DFT results

Within r2SCAN, Cu2ZnAlS4 in I-42m is found to have a states at the Fermi level of 0.52 per eV per atom.